## Th3GeO8 [P4/nbm]
HSE06 results
volume: 13.6 Å³/atom

## PbHg3Ti4O12 (100) surface [Im-3]
r²SCAN results
surface energy: 1.38 J/m2